Computed values

crystal & case & method & remark & harmonic Gibbs free energy of adsorption at 10 Pa and 200 °C [eV] & harmonic Gibbs free energy of adsorption at 10 Pa and 300 °C [eV] & harmonic Gibbs free energy of adsorption at 10 Pa and 400 °C [eV] \\
\hline
SiH2F2 on Ni/Si-terminated NiSi(111) & - & rev-vdW-DF2 & this method missed its lab check on binding energies & 0.82 & 1.03 & 1.24 \\
Rh(EtCp)(cod) adsorbed on Rh(211) & cod: 1,5-cyclooctadiene & optB88-vdW//rev-vdW-DF2 & the same calculation in rev-vdW-DF2 missed its lab check on binding energies; some starts fell apart, so it may be short-lived & -1.81 & -1.50 & -1.20 \\
N2H4 on Ru(0001) & - & r²SCAN+rVV10//rev-vdW-DF2 & the same calculation in rev-vdW-DF2 missed its lab check on binding energies & -0.63 & -0.37 & -0.12 \\
Al(CH3)F2 adspecies on the Al termination of Al3Ti(110) & - & RPBE//rev-vdW-DF2 & the same calculation in rev-vdW-DF2 missed its lab check on binding energies & 0.11 & 0.37 & 0.63 \\
SiF2 surface species on C54-TiSi2(131) with Si and Ti in the outermost layer (axis lengths a < b < c) & - & r²SCAN+rVV10//rev-vdW-DF2 & the same calculation in rev-vdW-DF2 missed its lab check on binding energies & -1.67 & -1.41 & -1.15 \\
C2H2 adsorbed on Si-terminated PtSi(011) (axes b < a < c) & - & optB88-vdW//rev-vdW-DF2 & the same calculation in rev-vdW-DF2 missed its lab check on binding energies & -0.99 & -0.74 & -0.49 \\
Al(CH3)2I on Cu(111) & - & optB88-vdW//rev-vdW-DF2 & the same calculation in rev-vdW-DF2 missed its lab check on binding energies & -0.36 & -0.10 & 0.15 \\
CH3CCH on Mo(111) & - & RPBE//rev-vdW-DF2 & the same calculation in rev-vdW-DF2 missed its lab check on binding energies & -0.77 & -0.50 & -0.23 \\
MoF6 adsorbed on Mo/N-terminated β-Mo2N(001) & - & rev-vdW-DF2 & this method missed its lab check on binding energies & -2.57 & -2.31 & -2.06 \\
N2H4 on Pt(111) & - & optB88-vdW//rev-vdW-DF2 & the same calculation in rev-vdW-DF2 missed its lab check on binding energies & -0.29 & -0.05 & 0.19 \\
AlH(CH3)2 on Al/Co-terminated CoAl(110) & - & r²SCAN+rVV10//rev-vdW-DF2 & the same calculation in rev-vdW-DF2 missed its lab check on binding energies; some starts fell apart, so it may be short-lived; the slab's lower magnetic state isn't used & -1.59 & -1.33 & -1.08 \\
Al(CH2CHCH2)Cl2 adsorbed on Al/Ir-terminated IrAl(110) & - & optB88-vdW//rev-vdW-DF2 & the same calculation in rev-vdW-DF2 missed its lab check on binding energies & -1.24 & -0.93 & -0.62 \\